DFT results

Tl2TeCl4I2 in I4/m was studied in HSE06, where its calculated bandgap equals 2.62 eV.